First-principles data

r2SCAN+D3(BJ) run on orthorhombic InGaAlAsSb₂ (#21) (remark: doubtful: it includes the strain energy of another functional's geometry) finished: ΔH_mix relative to In₂AlAsSb₂ (F222) and Ga₂AlAsSb₂ (F222) = 10.68 meV/atom